Computed values

r²SCAN gives Ta₁₆Au₃C₈Sb₃ in Imm2, #44 a shear modulus G of 91 GPa and an E of 238 GPa.
HSE gives Na₃Y₄AgSe₄S₄ in C2/m, #12 a calculated bandgap energy of 2.6 eV.
the study of doping limits (r2SCAN, against HSE06's band edges) gives HfSnO₄ in Cmmm, #65 an E_pin(p-type) − E_VBM of 0.67 eV and an E_CBM − E_pin for n-type doping of -0.45 eV.
r²SCAN predicts that a He interstitial (Heᵢ) in Ti₉Pb₂C₆ in P-31m, #162 (remark: in a cell of 17 atoms) has an interstitial helium binding energy of -0.85 eV and a lattice volume expansion due to a single helium interstitial of 3.0 Å3.
r²SCAN gives PdAg3 in Pm-3m a density of 10.76 g cm⁻³, a decomposition energy (negative if stable) of -1 meV per atom, a cohesion energy of 3.25 eV/atom and an electronic DOS g(EF) of 0.29 per eV per atom.
r²SCAN gives V₇Te in Im-3m, #229 a density of 7.15 g cm⁻³, a decomposition energy (negative if stable) of 139 meV per atom, a cohesion energy of 4.39 eV/atom and an electronic DOS g(EF) of 0.78 per eV per atom.
r²SCAN predicts that a (20-21) slab of HfWC₂ in P6₃/mmc, #194 has a surface energy σ of 3.0 J m⁻².
HSE predicts that CsCuZrTe₃ in Cmcm, #63 has a calculated smallest direct band-gap energy Eg,dir of 0.19 eV and a calculated E_gap with SO coupling of 0.00 eV.
r²SCAN gives Hf₂Pd₄Pt₉ in Cmmm, #65 a heat of formation of -0.6 eV/atom.
the study of adsorption in HSE06+D4 (starting from r2SCAN's structures) gives a (001) slab of CsNb₈O₁₄ in C2/m, #12 a CO adsorption energy (HSE06+D4) of -0.97 eV.
r²SCAN gives Tl₂Zn₂Mo₃O₁₂ in P2₁3, #198 a magnetization M of 0.0 Bohr magnetons per atom.
optB86b-vdW predicts that CsMgAs in P4/nmm, #129 has a mean atomic volume of 30 Å³/atom.
r²SCAN gives LiNiAlI₆ in R3, #146 a density of 4.71 g cm⁻³, a decomposition energy (negative if stable) of 45 meV per atom and a cohesion energy of 2.66 eV/atom.
HSE predicts that Rb(HNO3)3(NO3) in R3 has a calculated smallest direct band-gap energy Eg,dir of 5.37 eV and a calculated E_gap with SO coupling of 5.37 eV.
r²SCAN predicts that TlBeAlO4 in Pnma has a magnetization M of 0.0 Bohr magnetons per atom.
r2SCAN+U gives W₂O₃(PO₄)₂ in P2₁/c, #14 (element: O) an E_f(V_O) at the surface of 3.36 eV.
r²SCAN predicts that CuInPb₂ in I4/mcm, #140 has a bulk modulus B0 of 53 GPa.
DD-r2SCANH with spin-orbit coupling gives RuTeS in P2₁/c, #14 a smallest vertical gap relative to the band gap Eg, both from DD-r2SCANH of 0.30 eV.
r2SCAN+U+rVV10 predicts that (H₃O)PbFe₅(HSO₄)₆(SO₄)₆ in P1, #1 has a bulk modulus B0 of 25 GPa.
HSE predicts that CuAlTe2 in P-4m2 has a calculated bandgap energy of 1.6 eV. Experiment gives CuAlTe2 (I-42d) a band gap of 2.06 eV (approximate).
r²SCAN predicts that a (101) slab of Bi₅Ti₂Ta₁₅Nb₂O₅₄ in P1, #1 has a surface energy σ of 1.0 J m⁻².
r²SCAN predicts that TaW₈ in P-3m1, #164 has a shear modulus G of 150 GPa and an E of 388 GPa.
r²SCAN gives a (110) slab of thortveitite-type In₂Ge₂O₇ an ionization potential of 7.7 eV.
r²SCAN predicts that YRhMoO6 in P21/c has a shear modulus G of 80 GPa and an E of 208 GPa.
r²SCAN predicts that the (111) surface of LiTiSiO4 in P4122 has a surface energy σ of 1.5 J m⁻².
HSE06+D3 gives beta-GaSe in P63/mmc a heat of formation of -0.7 eV/atom. Experiment gives GaSe (phase not stated) a formation enthalpy of -145 kJ/mol (single crystal, 298.15 K, combustion and synthesis calorimetry).
r2SCAN+rVV10 predicts that a (001) slab of BaAgZnAlTe₄ in I-4, #82 has a surface energy σ of 0.4 J m⁻².
r²SCAN predicts that Ti₇Ir₂C₆ in P-3m1, #164 has a heat of formation of -0.9 eV/atom.
r²SCAN predicts that HfTi₂Sn₂C₂ in R-3m, #166 has a heat of formation of -0.7 eV/atom.
r2SCAN+rVV10 gives Sr₂CuSiH in P6₃/mmc, #194 a density of 3.96 g cm⁻³, a decomposition energy (negative if stable) of 53 meV per atom, a cohesion energy of 3.46 eV/atom and an electronic DOS g(EF) of 0.29 per eV per atom.
r²SCAN gives BaBeO₂ in R-3c, #167 a calculated smallest direct band-gap energy Eg,dir of 4.27 eV.
r²SCAN predicts that NaPt₄CdSi₂ in I4/mmm, #139 has a magnetization M of 0.0 Bohr magnetons per atom.